Calculated properties

Calculations on trigonal Mn4BeMgSe6 (P3m1) with SevenNet-0 (machine-learned potential) yield a volume of 24.8 Å³ per atom.
With r2SCAN+D3(BJ), we obtain for Al2Te2S3 (C2/m) (remark: doubtful) a hole mass (harmonic mean over directions) of 0.243 m_e.
Calculations on monoclinic Cd4ZnSe2Te3 (Cm) with r²SCAN yield a volume of 31.1 Å³ per atom.
Calculations on monoclinic Sn2Si4GeC (Pm) (1.5 GPa) with HSE yield a density of states within about 0.2 eV of the Fermi level of 0.036 states/eV per atom.
With MACE-MPA-0 (machine-learned potential), we obtain for orthorhombic Ni3Pt2CoFe2 (Pmmm) a formation energy of -0.15 eV per atom.
With WC, we obtain for tetragonal Li2PdY3 (P4/mmm) (remark: doubtful: it includes the strain energy of another functional's geometry) a formation energy of -0.20 eV per atom.
Calculations on orthorhombic BiSc3Te2 (Immm) with GGA-PBEsol yield a volume of 25.1 Å³ per atom.
Calculations on rhombohedral Ti2S3 (R-3) (-1.5% [11-20] uniaxial strain) with GGA-PBEsol yield a density of states within about 0.2 eV of the Fermi level of 0.554 states/eV per atom, an energy relative to the unstrained cell of 1.739 meV/atom and a uniaxial stress, positive in tension of -2.280 GPa.
With MS-B86bl, we obtain for orthorhombic Al8Cu4Rh3Co (Imm2) (ε_biax = +1.5% in the (001) plane) a density of states within about 0.4 eV of the Fermi level of 0.135 states/eV per atom.
Calculations on orthorhombic PtGe3Ni2Si3 (Amm2) (8 GPa) with BLYP (remark: doubtful) yield a density of states within about 0.2 eV of the Fermi level of 0.368 states/eV per atom.
With HSE06+D3(BJ), we obtain for monoclinic GaP5 (C2/c) (6 GPa) a calculated band gap of 0.00 eV.
With HSEsol, we obtain for trigonal Zn2Ag2Ca3P4 (P-3m1) a calculated band gap of 0.00 eV.
With r²SCAN, we obtain for monoclinic Al8N4AsP3 (Cm) a formation energy of -0.88 eV per atom.
With rVV10, we obtain for C7H9NO2S (P1) (-0.75% biaxial strain in the (100) plane) (remark: doubtful: the cell isn't fully relaxed) a hole mass (harmonic mean over directions) of 3.499 m_e, an energy relative to the unstrained cell of 0.048 meV/atom and a mean in-plane stress, positive in tension of -0.198 GPa.
With MS0, we obtain for orthorhombic ZnNiCoZr (F222) (ε_biax = +3% in the (110) plane) a density of states within about 0.2 eV of the Fermi level of 0.494 states/eV per atom and a mean Fermi velocity of 3.949 10⁵ m/s.
Calculations on Cu4ZnCdSi2S4Se4 (P1) (+1% uniaxial strain along [010]) with r2SCAN+D3(BJ) yield a calculated band gap of 1.13 eV.
With GGA-PBEsol, we obtain for rhombohedral Sn3WS4Se4 (R3m) a formation energy of -0.36 eV per atom.
With r2SCANh, we obtain for YCuO3 (Pbcm) (remark: doubtful: the result may have an error that comes from the set-up or the analysis) a median energy of the optical transitions of 4.674 eV.
With r²SCAN, we obtain for Ni2Co4Al3 (P-3m1) a bulk modulus of 172 GPa.
Calculations on monoclinic C8H8BrNSe2 (P21) with r²SCAN yield a mean electron effective mass of 2.29 electron masses.
With GGA-PBEsol, we obtain for Sr3Ta2O8 (R-3m) (-1% uniaxial strain along [1-100]) (remark: doubtful: the cells may differ in a second way, such as a distortion that only some of them made, so their differences needn't come from the stated change) a hole mass (harmonic mean over directions) of 2.234 m_e, an energy relative to the unstrained cell of -0.010 meV/atom and a uniaxial stress, positive in tension of -0.900 GPa.
Calculations on tetragonal In8As7Sb (P-4m2) (ε_biax = +1.2% in the (001) plane) with r²SCAN yield an energy relative to the unstrained cell of 1.653 meV/atom and a mean in-plane stress, positive in tension of 0.790 GPa.
Calculations on monoclinic Al8AgNiPt2 (P2/m) with r²SCAN (remark: doubtful: it includes the strain energy of another functional's geometry) yield a formation energy of -0.43 eV per atom.
With r²SCAN, we obtain for cubic PdTe (Fm-3m) (ε_biax = +1% in the (001) plane) (remark: without LO-TO splitting) a highest zone-center phonon frequency of 144 cm⁻¹.